First-principles data

titanium (space group P63/mmc), substitutional Sb (Sb_{Ti}); r²SCAN; Sb site moment, m(Sb): 0 μ_B; minimum Sb-Ti distance: 2.90 angstrom